orthorhombic Pd₃Rh₃Ta₂ in Pmmm was studied in DFT-r2SCAN, where its mean interband ε2 from 800 to 2500 nm equals 28.
triclinic FeIrO₅Sr in P1̄ was studied in r²SCAN+U, where its largest spin moment within a sphere equals 3.65 μB and its best other order less best altermagnet equals -46 meV per magnetic atom.
orthorhombic H₃KRb₂ in Immm was studied in r²SCAN+rVV10, where its mean Bader basin volume (Rb) equals 31.3 Å³, its mean Bader basin volume (K) equals 24.6 Å³ and its mean Bader basin volume (H) equals 20.8 Å³.
Ag5HgCl12 in P-1 was studied in r²SCAN+rVV10, where its hole density of states mass equals 13 m_e, its effective density of valence states at 300 K equals 1.1e+21 per cm³ and its distance to the next valence band of its spin equals 0.06 eV.
monoclinic IrNiRh in C2/m was studied in DFT-r2SCAN, where its elastic constant (C44) equals 164 GPa, its elastic constant (C55) equals 103 GPa, its elastic constant (C66) equals 179 GPa, its elastic constant (C15) equals 11.7 GPa, its elastic constant (C25) equals 2.0 GPa and its elastic constant (C35) equals -62.6 GPa.
monoclinic CaCl₈Na₂Np in P2/m was studied in r²SCAN+U, where its calculated least direct gap equals 2.03 eV and its calculated band gap with spin-orbit coupling equals 2.00 eV.
Within DFT-r2SCAN, monoclinic CrNaO₄Tl in P2₁/m is found to have an electrons per atom (filled shells, O 2p) of 4.7 and a band centre from the valence band top (filled shells, O 2p) of -1.99 eV.
monoclinic PTe₅Y₅ in C2/m was studied in r²SCAN+rVV10, where its elastic constant (C46) equals 0.6 GPa.
Mo3FePtN in P213 was studied in DFT-r2SCAN, where its states at the Fermi level equals 0.58 per eV per atom.
Ta2NbGe6 in C222 was studied in DFT-r2SCAN, where its elastic constant (C44) equals 113 GPa, its elastic constant (C55) equals 112 GPa and its elastic constant (C66) equals 110 GPa.
Within r²SCAN+rVV10, orthorhombic AuBa₂Sb₃ in Fmmm is found to have a mean interband ε2 from 800 to 2500 nm of 13.
orthorhombic BaCdP₂Yb in Cmc2₁ was studied in r²SCAN+rVV10, where its field gradient Vzz (Ba) equals -5.17 ×10²¹ V/m², its field gradient's asymmetry (Ba) equals 0.55, its quadrupole coupling size (Ba) equals 29.5 MHz, its highest NQR line (Ba) equals 15.5 MHz, its field gradient Vzz (Cd) equals 7.15 ×10²¹ V/m² and its field gradient's asymmetry (Cd) equals 0.65.